First-principles data

(H3O)Na2(HF)(HF2)2F [C2/m]
functional: r²SCAN+rVV10
formation energy: -1.9 eV/atom

Pt3Cr4Ge [#123]
functional: PBE
density: 12.54 g/cm³
energy above competing phases: 17 meV/atom
cohesive energy: 4.88 eV/atom
states at Fermi level: 0.29 per eV per atom